HSE06 hybrid DFT run on Al2In2N3As [No. 35], 1.5 GPa finished: volume = 15.2 Å³/atom
SevenNet-0 (machine-learned potential) run on Al2Pt2Ba [No. 139] finished: elastic constant C44 = 25.12 GPa, Poisson's ratio (Hill average) = 0.396, longitudinal speed of sound in a polycrystal = 3.227 km/s, transverse speed of sound in a polycrystal = 1.341 km/s, elastic Debye temperature = 163.1 K
GGA-PBEsol run on Cu2GeO2 [No. 15] finished: computed band gap = 0.94 eV
rev-vdW-DF2 run on AgPd3 [No. 221] finished: density of states within about 0.2 eV of the Fermi level = 1.064 states/eV per atom
SOGGA run on GaIn2AsPSb [No. 8], shear strain of +2.25% between the [100] and [010] directions (remark: without LO-TO splitting) finished: highest zone-center phonon = 341 cm-1
r2SCAN meta-GGA run on GaIrO4 [No. 109] finished: volume = 10.3 Å³/atom
DD-RSH-CAM run on anatase TiO2, uniaxially strained by +1% along [110] finished: computed band gap = 4.44 eV [measured: unstrained TiO2 (anatase, I41/amd): band gap 3.2 eV (bulk value)]
HSE06 hybrid DFT run on Ag10PtAu [Fmmm], +3% biaxial strain in the (100) plane (remark: doubtful) finished: energy relative to the unstrained cell = 15.10 meV/atom
r2SCAN meta-GGA run on SrGe2Br5Cl [No. 8] (remark: without LO-TO splitting) finished: highest zone-center phonon = 190 cm-1
PET-MAD-S 1.6 (machine-learned potential) run on Fr2AgScBr2Cl4 [I4/mmm] finished: elastic constant C44 = 11.75 GPa, Poisson's ratio (Hill average) = 0.295, longitudinal speed of sound in a polycrystal = 2.946 km/s, transverse speed of sound in a polycrystal = 1.587 km/s, elastic Debye temperature = 168.4 K
r2SCAN meta-GGA run on CuRbS [No. 139], I-4m2 starting geometry finished: static dielectric constant = 5.8
HSEsol run on CaMgAu2Si [I-4m2], on the lattice of CaMgAu2Al finished: computed band gap = 0.00 eV
PBEsol+D3 run on BaTeI [No. 71] finished: electron effective mass = 0.41 m_e
PET-OMAD-S+D3(BJ) (machine-learned potential) run on AlGaSc2N4 [No. 123] finished: lowest optical phonon at the zone centre (negative if imaginary) = 138.7 cm⁻¹
TPSSh run on InBN2 [No. 115], -1.5% (110) biaxial strain finished: computed smallest direct gap = 1.515 eV
mBEEF run on PtRh2Ru [No. 123] finished: density of states within about 0.2 eV of the Fermi level = 0.909 states/eV per atom, mean Fermi velocity = 5.388 10⁵ m/s